First-principles data

Formula & Case & Theory & Remark & Result \\
\hline
Co 6-mer on Si(111) with a complete CH3 termination of one CH3 on every top Si atom & lowest form found, unreacted with the surface & r²SCAN+rVV10 & this method missed its lab check; may include a change of the surface itself; an atom lies within the surface; the lowest form lies wholly beneath the top layer; a larger cell may hold a lower, longer shape; the reference is hcp Co, though this method puts fcc lower & energy per atom relative to the bulk metal 0.73 eV \\
cluster of 6 Fe atoms on α-cristobalite SiO2(101) terminated by 2.4 OSi(CH3)3 and 2.4 OH groups per square nanometer & lowest form found, unreacted with the surface & r²SCAN+rVV10 & this method missed its lab check; may include a change of the surface itself; an atom lies within the surface; rests on an intact structure that is metastable against reacting with the surface & energy per atom relative to the bulk metal 2.26 eV; binding energy per atom against free atoms (positive if bound) 2.63 eV; energy to split into adsorbed clusters of 4 and 2 atoms 3.71 eV; energy to split into adsorbed clusters of 3 and 3 atoms 4.43 eV \\
Nb_2 on clean InP(110) & lowest form found, including any reaction with the surface & DFT (PBEsol) & the same calculation in r2SCAN+rVV10 missed its lab check; an atom lies within the surface; the lowest form lies wholly beneath the top layer; it reacts with the surface, and a lower structure may well be missing & energy per atom relative to the bulk metal 0.63 eV \\